transition-state theory on optB88-vdW//r2SCAN+rVV10 (no better than guessing on published processes) gives the initial uptake of SiHCl3 with no inhibitor on bare (100)-oriented Si substrate with p(2×2)-ordered buckled dimers vs. an a-SiO2 substrate with 4.1 surface OH groups/nm² (precursor at 10 Pa) (remark: r2SCAN+rVV10 missed its lab check on sticking probabilities; first steps on ideal surfaces, not a film's selectivity; one patch of a glass that a learned potential made; the slab has a lower form; this approach missed its lab check on selectivity) a Δlog₁₀(uptake rate) at 400 °C (bare Si minus SiO2) of 4.2, a Δlog₁₀(uptake rate) at 500 °C (bare Si minus SiO2) of 3.9 and a Δlog₁₀(uptake rate) at 600 °C (bare Si minus SiO2) of 3.3. ωB97M-V/SMD//B3LYP-D4 with no outer waters predicts that aqueous [CeF3(H2O)5]⁺ (dodecahedral, singlet) has a Ce partial atomic charge (IAO) of 1.42 e, a mean IAO charge of the coordinated fluorine atoms of -0.45 e, a mean IAO charge of the aqua ligands of 0.18 e and a most positive H atomic charge (IAO) of 0.432 e. r2SCAN+rVV10//rev-vdW-DF2 predicts that CH3N(CH)CH3(a) → N(CH3)2(a) + CH(a) at the Al-terminated Al3Ti(110) surface (remark: not checked against measurements) has a ΔE_r (each adsorbed species calculated separately) of -0.91 eV. r²SCAN gives an O atom (bonded to 1 In and 2 Zn; to 2 In and 2 Zn without the defect; 3.15 Å from the defect) at an O vacancy (charge 0; the missing O was bonded to 1 In, 1 Ga and 2 Zn; nearest metals Zn at 1.7 Å, In at 1.7 Å, Ga at 2.0 Å, Zn at 2.4 Å and Zn at 3.5 Å) in non-crystalline In–Ga–Zn oxide with [In]:[Ga]:[Zn] = 2:1:3 (remark: such values missed their lab check; a learned potential made the glass; it may ionize in a larger cell; includes a lasting rearrangement of the glass) a nuclear quadrupole coupling constant C_Q of ¹⁷O of 4.02 MHz and a η_Q of 0.70. r²SCAN predicts that ZrIrSn [P-62c] (r2SCAN structure) has a Fermi velocity averaged over the Fermi surface of 2.46 ×10⁵ m/s. one-shot HSE06 on r2SCAN+rVV10 orbitals and geometries predicts that a free-standing (101) slab of polar orthorhombic (Pca21) ZrO2 with 8 cation layers (polar axis c, with 1 × (OH⁻ added on the positive face and H⁺ added on the negative face) per 37 Å² cell) (remark: not checked against measurements; sensitive to the arrangement of H; the k-mesh can miss a band edge) has a bulk-referenced electron affinity (positive polarization face) of 1.38 eV and an electron affinity χ of the negatively poled surface, referenced to the bulk conduction band minimum of 1.33 eV. harmonic transition-state theory on RPBE//rev-vdW-DF2 gives the reaction Ir(Me-amd)(CO)* → Ir(Me-amd)* + CO* on Ir(111) (Me-amd: N,N'-dimethylacetamidinate) a log10 k_fwd (s⁻¹) at 200 °C of 13.0, a log10 k_fwd (s⁻¹) at 300 °C of 13.1, a log10 k_fwd (s⁻¹) at 400 °C of 13.1 and a common logarithm of the rate constant of the back reaction in s⁻¹ per site, at 300 °C and unit coverages of 4.6. r²SCAN predicts that interstitial C at the coincidence interface of Al-terminated θ-CuAl2(001) with Ti(0001) (one solute atom per 1.08 nm², matched at 3:15 surface cells, rotated by 15°, Ti strained by 0.1% and -3.6%) (remark: not checked against measurements; an idealized interface, with no sites tried inside the Ti; the partner has distorted; the host has moments that may be an artifact; the interface was relaxed in a higher electronic state; the conductor would break within itself first) has a surface segregation energy of an interstitial solute from bulk CuAl2 onto the CuAl2 fracture surface (< 0 when bound) of -0.09 eV.